DFT (r2SCAN) predicts that SrCaEr6Ir14Si14 [P4mm] has a mean surface energy of the equilibrium shape of 0.83 J/m², a share of the equilibrium shape on its main form of face of 73 %, a flatness of the equilibrium shape of 5.09, an elongation of the equilibrium shape of 1, a sphericity of the equilibrium shape of 0.60 and a formation energy of a 5 nm particle of -0.946 eV per atom.
DFT (r2SCAN) gives Pa2Sc6C7 [Fm-3m] a formation energy of -0.6 eV/atom.
DFT (r2SCAN) predicts that CmN [Fm-3m] has a largest atomic moment of 6.52 μB, a magnetisation of 2.55 T, a size of the spin polarisation at Fermi level of 53 % and a lead of parallel spins over the best other order of 14.9 meV per magnetic atom.
DFT (r2SCAN) predicts that RuTi$_{16}$Mg$_{15}$O$_{48}$ [R3] has a formation energy of -3.1 eV/atom.